Computed values

| crystal | system | method | remark | result |
|---|---|---|---|---|
| reconstructed clean β-Si3N4(0001) | one impact of a neutral 25 eV Ar atom, normal incidence, impact line 1.78 Å from a N atom 0.8 Å below the top and 0.46 Å from a Si atom 1.9 Å below the top, slab at 0 K, at peak force on the projectile | r²SCAN molecular dynamics | one trajectory, not a mean | force on the bombarding species 36.3 eV/Å; distance from the impinging particle to its closest silicon neighbor 1.58 Å; projectile depth d below the host's uppermost atom (d < 0 above it) 0.56 Å; E_kin,proj 6.58 eV |
| dimerized Si(100) (2×1) with a single Br chemisorbed on every dimer atom | one impact of a neutral 25 eV Kr atom, polar angle 0°, aim 0.1 Å from highest Si, trajectory clearing Br at 2.1 Å above the top by 0.77 Å and Si at the top by 0.10 Å, T_slab = 0 K, at F_max on the projectile | r²SCAN molecular dynamics | one trajectory, not a mean | force on the bombarding species 30.5 eV/Å; distance from the impinging particle to its closest bromine neighbor 1.85 Å; projectile depth d below the host's uppermost atom (d < 0 above it) -3.45 Å; E_kin,proj 7.88 eV |
| clean Mo(110) surface | one impact of a neutral 35 eV Ar atom, snapshot at peak force on a projectile launched straight down at a 0 K slab, toward a spot 0.1 Å from the highest Mo atom, on a line 0.10 Å from a top Mo and 1.47 Å from another Mo 2.1 Å below the top | r²SCAN molecular dynamics | one trajectory, not a mean | force on the bombarding species 92.9 eV/Å; distance from the impinging particle to its closest molybdenum neighbor 1.43 Å; projectile depth d below the host's uppermost atom (d < 0 above it) -1.32 Å; E_kin,proj 1.99 eV |